Calculated properties

Calculations on an O atom (bonded to 2 In and 1 Ga; 2.88 Å from the defect) at an O vacancy (charge 0; the missing O was bonded to 2 In and 1 Ga; nearest metals In at 1.6 Å, Ga at 1.8 Å, In at 2.7 Å, Ga at 3.0 Å and Ga at 3.3 Å) in amorphous In-Ga-O with In:Ga = 1:2 with DFT (r2SCAN) (remark: not checked against measurements; a learned potential made the glass; with the core hole its sign may differ) yield an O 1s binding energy shift in the initial-state approximation, relative to the O mean in the pristine film of 0.13 eV and an initial-state O 1s core-level binding energy shift relative to the same atom in the defect-free structure of 0.26 eV.
Calculations on the reaction O-GaMe2* + N2O → O-GaMe(OMe)* + N2 (oxidant's insertion; following O-H* + GaMe3 → O-GaMe2* + CH4; the grafted Ga is bonded to one O and one OH of the surface) on (101)-oriented alpha-cristobalite SiO₂ with a silanol number of 4.9 OH/nm2 (all single silanols) (computational cell spanning 1.63 nm^2) with transition-state theory on HSE06-D3(BJ)//r2SCAN+rVV10 with a CCSD(T) cluster correction (remark: not checked against measurements) yield a log10 surface reaction rate constant (s⁻¹, from the adsorbed state, 300 °C) of -5.5 and a log10 surface reaction rate constant (s⁻¹, from the adsorbed state, 400 °C) of -2.8.
With DFT (r2SCAN), we obtain for an isolated [100] nanowire with a diameter of 0.57 nm, made of OsSi (space group #221) (6-atom Os₃Si₃ repeat unit) (remark: magnetic here, unlike the bulk, perhaps spuriously; functionals differ widely on its moments; its moments gain little, and may vanish with more k-points) a DOS at EF of 0.512 states/(eV atom).
With DFT (r2SCAN), we obtain for interstitial Na in Ti3SiC2 (space group P63/mmc) (remark: not checked against measurements; it pushes an atom of Si off its site) a heat of solution of Na from bulk sodium of 3.69 eV.
With TASK, we obtain for a near-interface Si_C defect in Al₂O₃/4H-SiC(0001) (C face ((0001̄)) of 4H-SiC in contact with Al₂O₃, interface 2, 0.5 Å in on the 4H-SiC side, 1 O + 3 Si neighbours bonded) (remark: one site in one model; not converged with the cell's size; the same calculation in HSE06 missed its lab check) a U_eff = E(q+1) + E(q−1) − 2E(q) at q = +1 of 0.41 eV.
Calculations on aqueous-phase [Pb(C₂H₇NO)(OH)]+ (distorted trigonal pyramidal, singlet, ligand bound by 1 alcohol OH and 1 amine N, protonated at coordinated alcohol O; ligand, in any protonation state: ethanolamine) with B3LYP-D4/C-PCM with no outer waters yield a distance from the most positive H to its bonded O atom of 0.971 Å, a zero-point energy (ZPE) of 294.8 kJ mol⁻¹ and a CN_Pb of 3.
With PBEsol on rescaled r2SCAN geometries, we obtain for O trapped at a vacancy of Si in NiSi2 (space group Fm-3m) (remark: not checked against measurements) a log10 of the vacancy-to-host-atom ratio at which half of the oxygen is trapped at 100 °C of -6.0, a log10 of the vacancy-to-host-atom ratio at which half of the oxygen is trapped at 400 °C of -3.6 and a log10 of the vacancy-to-host-atom ratio at which half of the oxygen is trapped at 800 °C of -2.4.
Calculations on oxygen vacancies in m-ZrO₂ (3-fold O site, q = 0, 1e20 cm⁻³ defects, isotropic average) with PBEsol (partly with r2SCAN force constants) + T-matrix and Boltzmann transport (remark: the same calculation in r2SCAN missed its lab check; the change in the bonds probably reaches beyond the atoms calculated; the host's anharmonic force constants fit less well than usual; a lower structure may have been missed; this charge state may not be the stable one) yield a decrease in the lattice contribution to the thermal conductivity at room temperature of 10 % and a 1/κ_defective − 1/κ_pristine at room temperature of 11 m K/kW.
Calculations on the gas-phase insertion Si(CH3)4 + GeH2 → CH3GeH2Si(CH3)2CH3 with PBE0-D3(BJ)//ωB97X-D3(BJ) yield a molar reaction enthalpy ΔrH at T = 298 K of -167.3 kJ mol⁻¹.
Calculations on a bilayer of H-WSTe (S-W-Te from the bottom) with its upper layer shifted 5/12 of the cell's long diagonal from AbA AbA stacking (sites lettered from the bottom, anions in capitals, AbA BcB is at 1/3) with r2SCAN+rVV10 (remark: not checked against measurements; rough, as the gap is nearly or fully closed) yield a ΔE_tot w.r.t. AbA BcB stacking of 11.13 meV per unit cell, an interlayer spacing d (between the facing atomic planes) of 3.377 Å and an out-of-plane potential difference (top minus bottom, in vacuum) of 2700.5 mV.
Calculations on Sr interstitial in hydrogenated amorphous silicon (a-Si:H, 10 at.% H) (charge q = +2, average of all cells) with DFT (r2SCAN) (remark: a learned potential made the glass; a saddle is unconfirmed) yield a net spin moment at the migration saddle point of 0.0 Bohr magnetons, a nearest-neighbor distance of Sr at the transition state of migration of 2.23 Å and a transition-state strain energy of the glass matrix for migration of 2.55 eV.
Calculations on a tellurium atom occupying an antimony lattice site (TeSb) in ordered AlSb₀.₁₂₅As₀.₈₇₅ (space group #216) (ordered alloy) with DFT (r2SCAN) yield a Bader charge of the Te atom in charge state +1 of -1.51 e.
Calculations on Mo on Ge's site in rutile GeO2 (space group P42/mnm) (charge +1, spin 1/2, about D2h symmetry, nucleus: O with 3 Ge at 1.85 to 1.92 Å, 4.5 Å from the atom with the most spin, mean of 4 alike) with r2SCAN on HSE06 geometries yield an oxygen-17 quadrupole coupling constant (QCC) of 7.73 MHz and an integrated spin magnetization in the atom's Voronoi volume of 0.002 electrons.
Calculations on an isolated [110] nanowire with a diameter of 2.15 nm, made of Ir (space group #225) (69 atoms per unit cell) with DFT (r2SCAN) yield a DOS at EF of 1.17 states/(eV atom).
With hybrid DFT (HSE06), we obtain for V_O near the orthorhombic Hf₀.₅Zr₀.₅O₂(100)/amorphous SiO₂ interface (5.9 Å into the orthorhombic Hf0.5Zr0.5O2 from interface 1, total charge +2, reaction: H in the O vacancy + H on a nearby anion → the vacancy + H2) (remark: one path at one site in one model; not checked against measurements) a barrier height for the reverse reaction of 0.11 eV.
Calculations on the surface reaction Si(CH₃)₃(OC(CH₃)(CHC(CH₃)(O)))(ads) → acac(ads) + Si(CH₃)₃(ads) on Cu(111) (acac: acetylacetonate) with optB88-vdW//rev-vdW-DF2 (remark: the same calculation in rev-vdW-DF2 missed its lab check) yield an energy barrier for the surface reaction from the adsorbed initial state of 1.56 eV and an ETS − E(gas-phase reactant) of 0.31 eV.